{"formula": "alpha-LiAlO2", "sg": "R-3m", "case": "-0.8% biaxial strain in the (11-20) plane", "xc": "PBEsol", "shear modulus (Hill average) [GPa]": 113.1, "Young's modulus (Hill average) [GPa]": 273.2, "energy relative to the unstrained cell [meV/atom]": 1.166, "mean in-plane stress, positive in tension [GPa]": -2.827, "Poisson's ratio (Hill average)": 0.208}